DFT results

MS-B86bl predicts that Sc<sub>2</sub>Zr<sub>6</sub>Si (#71) has a density of states within about 0.4 eV of the Fermi energy of 1.144 states/eV per atom.

r2SCAN gives Pd substituting for Co in Fe2Co (P-6m2) (1 in 18) a density of states within about 0.4 eV of the Fermi energy of 0.944 states/eV per atom, a spin polarisation of the electronic states near the Fermi level of -70.67 %, a total spin moment m<sub>s</sub> of the cell of 129 μ_B and a maximum local spin moment of 2.858 μ_B.

LDA gives the (100) surface of Ag2CuSnSe4 (I-42m) (5.7 Å film) a density of states within about 0.2 eV of the Fermi energy of 0.560 states/eV per atom.

PBEsol predicts that a (001)-oriented Cu<sub>4</sub>NiPt<sub>4</sub> surface (#139) (d<sub>slab</sub> = 3.7 Å) has a magnetic moment per atom of 0.16 Bohr magnetons per atom.

PBEsol+U gives the Ga<sub>Co</sub> defect in PtCoF<sub>6</sub> (#148) (1 of 4 replaced) (remark: doubtful: the moment doesn't fit the electron count, so bands are partly filled on this k-mesh) a total spin moment m<sub>s</sub> of the cell of 8.86 μ_B and a maximum local spin moment of 2.764 μ_B.

HSEsol predicts that the (10-10) surface of Ca2CdO3 (P-3m1) (11.7 Å film) has a conduction band minimum below the vacuum level of 2.22 eV.

optB86b-vdW predicts that the (110) surface of WO<sub>2</sub> (tungsten dioxide) (#225) (d<sub>slab</sub> = 13.8 Å) has an E<sub>vac</sub> − E<sub>F</sub> of 4.26 eV. Experiment gives WO2 (P21/c) a work function of 4.95 eV.

PBEsol gives Cu substituting for Mg (site 2 of 2) in Mg2CdZn3Te6 (P1) (1 in 4) a calculated largest eigenvalue gap in the neighborhood of the Fermi level of 1.121 eV and a calculated electronic gap between occupied and empty levels of 0.000 eV.

PBEsol predicts that the Ge<sub>Si</sub> defect (site 1 of 2) in Zn<sub>3</sub>Rh<sub>2</sub>MgSi<sub>2</sub> (#156) (1 of 8 replaced) has a substitutional energy of 0.47 eV.

HSE06 predicts that the P<sub>O</sub> defect (5-fold site) in Sr2PbO4-type cadmium orthostannate (1 of 16 replaced) (remark: doubtful) has a total spin moment m<sub>s</sub> of the cell of 0.333 μ_B and a maximum local spin moment of 0.089 μ_B.

r2SCAN+D3(BJ) gives PtSnZrSe<sub>6</sub> (#156) a unit cell dimension a of 3.771 Å and a unit-cell parameter c of 17.76 Å.

HSE06 predicts that a (11-20)-oriented RuWB<sub>4</sub> surface (#187) (d<sub>slab</sub> = 8.7 Å) has a calculated bandgap energy of 0.00 eV.